When Si–O bond cleavage in Si(OH)F$_{2}$-OSi(OH)$_{3}$ (a cluster model of SiO$_{2}$) by H$_{2}$F$_{3}$⁻ in aqueous solution (3 additional explicit H₂O, etchant at 1 mol L⁻¹, associative reaction path) is calculated with ωB97M-V/SMD//B3LYP-D4 (remark: this method missed its lab check), the ΔG‡ component at 25 °C from the electronic energy in vacuum is 40.8 kJ mol⁻¹, the continuum solvation correction ΔΔG_solv to the free-energy barrier at 25 °C is -22.3 kJ mol⁻¹, the ΔZPE‡ at 25 °C is 1.4 kJ mol⁻¹, the thermal enthalpy part of the Gibbs energy barrier at 25 °C is -5.3 kJ mol⁻¹ and the entropy correction (-TΔS) to the Gibbs activation energy at 25 °C is 13.2 kJ mol⁻¹.
We ran PBEsol on HSE06 geometries on a C dopant on an O site neighboring a La dopant on a Hf site in ferroelectric orthorhombic hafnia (charge 0, spin 1/2, on the O site with 4 Hf at a mean 2.18 Å, about C1 symmetry, nucleus: La with 7 O at 2.28 to 2.77 Å and 1 C at 2.58 Å, part of the defect, 2.58 Å from the atom with the most spin) (remark: the electron may be partly the host's own; the isotropic part lacks core polarization) and found that its A$_{iso}$(¹³⁹La) is -12.7 MHz and its anisotropic ¹³⁹La hyperfine coupling constant b (A∥ = a + 2b) is 7.63 MHz.
When a Ga dopant on an In site neighboring a Mo dopant on an In site in cubic indium(III) oxide (net charge +3, at the In lattice position having 6 O atoms 2.13 to 2.23 Å away) is calculated with r2SCAN meta-GGA (remark: such values missed their lab check), the initial-state O 1s BE shift vs. pristine bulk (one atom, 1.1 Å from defect center) is 2.16 eV, the initial-state O 1s BE shift vs. pristine bulk (one atom at 2.5 Å from the defect center, lower-valued of 2 distinct environments there) is 1.15 eV, the initial-state O 1s core-level binding energy shift relative to the pristine crystal for an atom 2.5 Å from the defect center (higher value of 2 inequivalent site types at that distance) is 2.09 eV, the initial-state O 1s BE shift vs. pristine bulk (one atom at 2.6 Å from the defect center, lower-valued of 2 distinct environments there) is 0.96 eV, the initial-state O 1s core-level binding energy shift relative to the pristine crystal for an atom 2.6 Å from the defect center (higher value of 2 inequivalent site types at that distance) is 2.14 eV and the initial-state O 1s BE shift vs. pristine bulk (one atom, 2.7 Å from defect center) is 0.89 eV.
We ran r2SCAN+rVV10//rev-vdW-DF2 on the dissociation of adsorbed SiH$_{2}$I$_{2}$ into adsorbed SiH$_{2}$I and adsorbed I on the Si-terminated (011) surface of MnP-type RhSi (b < a < c setting) precovered with 10.1 F per nm² (A = 1.58 nm²) (remark: the same calculation in rev-vdW-DF2 missed its lab check on clean surfaces' barriers; the layer has a lower arrangement that the search missed; the barrier may be too high, as the path starts above the reactants' lowest state; the surface itself rearranges; counts from the reactant's rearranged layer; the top may be too high, as its layer is in a higher form than the reactant's; may include a further rebuilding of the surface) and found that its apparent activation energy relative to the gas-phase reactant is 1.95 eV.
We ran optB86b-vdW on r2SCAN geometries on a Ta dopant on a Mo site in Mo$_{3}$Si (trimolybdenum silicide) [Pm$\bar{3}$n] (remark: not checked against measurements) and found that its solution energy of Ta relative to bulk Ta and bulk Mo is -0.20 eV.
We ran rev-vdW-DF2 on the band of the C-C stretch of CH bonded to two C and Mg (the lower in wavenumber of 2 such; one mode per cell) at the reacting site after the step O-SiMe3* + MgCp2 → O-Mg(C5H5)* + Si(C5H5)Me3 (earlier: SiMe3(NMe2) binds at O-H and loses NMe2 as HNMe2) on hydroxylated (101) face of α-cristobalite SiO$_{2}$ with 4.9 OH nm⁻² present as single silanols (simulation cell of 1.6 nm²) (remark: the product may have lower forms) and found that its d$_{avg}$ of the bonds involved in the stretching mode is 1.424 Å.
When an N vacancy with added H and F near the interface of Al2O3 on GaN(0001) (1.5 Å from the Al$_{2}$O$_{3}$/Ga-face GaN(0001) interface (interface 1), on the GaN side) is calculated with r2SCAN meta-GGA (remark: one site in one model; the same calculation in HSE06 missed its lab check), the thermodynamic charge-state transition energy (+1/-1) from the valence band top of GaN is 2.19 eV.
We ran r2SCAN meta-GGA on C on As's site next to C on As's site in CuAu-I ordered InGaAs2 [P-4m2] (In and Ga in alternate (001) planes (the real alloy is mostly random), charge +2, C1 symmetry, atom: one of the defect's two C, with 1 C and 1 Ga as neighbours) and found that its bond angle θ(C-C-Ga) is 130 °.